Calculated properties

| compound | system | functional | remark | ΔBE(C 1s) vs. C bonded to O and Co in CpCo(CO)2(g), adsorbate-free work function added [eV] | initial-state part of the C 1s shift (relative to C bonded to O and Co in gaseous CoCp(CO)2, after adding the adsorbate-free surface's work function) [eV] | final-state (screening) part of the C 1s shift (relative to C bonded to O and Co in gaseous CoCp(CO)2, after adding the adsorbate-free surface's work function) [eV] |
|---|---|---|---|---|---|---|
| TiSi2(001) (Strukturbericht C54, clean surface) | C atom (bonded to O and Co, and to 2 Si and Ti of the surface) of intact adsorbed CoCp(CO)2, coverage 0.64 × 10¹⁴ cm⁻² | r2SCAN ΔSCF on r2SCAN+rVV10 geometries | not checked against measurements; the thin slab distorts; the surface is metastable, as it has a lower form; at best metastable, as a reacted form is lower; a bond of the surface opens | -4.87 | -1.35 | -3.52 |